{"compound": "β-ZrF₄(1̄11) surface", "system": "reaction Zr* + 4 F* + 4 Si(CH3)3(OCH3)(g) → Zr vacancy + Zr(OCH3)4(g) + 4 SiF(CH3)3(g) at a top Zr atom (originally bonded to 6 F), A = 1.80 nm² per surface cell", "method": "ωB97M-V//r2SCAN+rVV10", "remark": "r2SCAN+rVV10 missed its lab check on which materials etch", "overall reaction energy per atom removed [eV]": 2.52}